DFT results

formula  symmetry  functional  result
trigonal Y₂Se  P3̄m1  r2SCAN+rVV10  net magnetization 0.0 μB per atom
orthorhombic Ba₄Pt₃Au  Pmm2  r2SCAN  mean atomic volume 31 Å3/atom